1. cubic BN, Li dopant on a B site (Li$_\text{B}$): DFT (r2SCAN) Bader charge on Li for defect charge state q = +1 0.84 e, Bader charge on Li for defect charge state q = 0 0.83 e, Bader charge on Li for defect charge state q = -2 0.82 e
2. GaAlSb2 [P-4m2], Li on Al's site, an ordered alloy: r²SCAN+rVV10 Bader charge on Li for defect charge state q = -2 0.83 e
3. Al$_7$BN$_8$ [Cm, No. 8], Li dopant on an Al site (Li$_\text{Al}$), an ordered alloy, on the 4b site with 4 N neighbours at a mean 1.90 Å: DFT (r2SCAN) (remark: this charge state isn't settled) Bader charge on Li for defect charge state q = +4 0.86 e, Bader charge on Li for defect charge state q = +1 0.87 e, Bader charge on Li for defect charge state q = -2 0.87 e